Computed values

r2SCAN run on Cd3Hg3Se2Te3S (space group Cm) finished: calculated energy gap = 0.17 eV
r²SCAN+SOC run on monoclinic La4GaPS2 (space group P2/m) finished: D(E) averaged from about 0.2 eV below to about 0.2 eV above EF = 0.343 states/eV per atom
PBEsol run on triclinic InBi3Ta4O16 (space group P1) (remark: doubtful: the cell and its end members may not have kept one structure) finished: ΔH_mix relative to BiTaO4 (P-1) and InTaO4 (P-1) = 9.801 meV/atom
r2SCAN run on orthorhombic Sr2IrPtIn4 (space group Amm2) finished: mass density = 8.684 g/cm³, average nearest-neighbour interatomic distance = 2.858 angstrom, lattice parameter a = 8.020 angstrom, b-axis lattice constant = 4.439 angstrom, cell length c = 10.97 angstrom, mean distance d_avg of the 9 nearest atoms from the Pt site = 2.950 angstrom
r2SCAN run on rhombohedral Cd4BeTe5 (space group R3m), under uniaxial strain of -1% in the [0001] direction (remark: without LO-TO splitting) finished: ω_max(Γ) = 466 cm-1
PBEsol run on IrSi (space group P4/nmm) finished: D(E) averaged from about 0.2 eV below to about 0.2 eV above EF = 0.632 states/eV per atom, average band velocity magnitude at EF = 4.826 10⁵ m/s
r2SCAN run on tetragonal dilithium peroxide (space group P42/mmc) (remark: doubtful) finished: unscreened plasma energy in the basal plane = 1.175 eV
HSE06 run on monoclinic Y6Ge3Se2S (space group C2/m) finished: atomic volume = 24.5 Å3/atom
HISS run on chalcopyrite silver indium ditelluride finished: calculated Eg^dir = 1.387 eV; vs observed: smallest direct gap 1.12 eV (300 K, absorption)
SevenNet-l3i5 (machine-learned potential) run on tetragonal CrMoNi8 (space group P4/m) finished: atomic volume = 11.3 Å3/atom
PBEsol run on orthorhombic RuNiGaAl (space group Pmmm) finished: ΔEf = -0.57 eV per atom
PBEsol run on Hf2ZrTa3Ti6 (space group Cmmm) finished: ΔEf = 0.07 eV per atom
PBEsol+D3(BJ) run on orthorhombic Sn2Pb3Si3 (space group Cmm2), (001) biaxial strain, ε = +1% finished: D(E) averaged from about 0.2 eV below to about 0.2 eV above EF = 0.165 states/eV per atom
r2SCAN run on HgP2 (space group Pna21), -0.75% uniaxial strain along [001] finished: softest optical mode frequency at q = 0 (negative if unstable) = 41.61 cm-1, ε∞ (isotropic average) = 11.67, mean long-wavelength refractive index = 3.417
r2SCAN run on orthorhombic BaMnNiSbAs (space group C2221) finished: incompressibility = 48 GPa
MACE-MPA-0 (machine-learned potential) run on Li2GaAlSe2S2 (space group C2), on the lattice of Li2InAlSe2S2 finished: softest optical mode frequency at q = 0 (negative if unstable) = 91.38 cm-1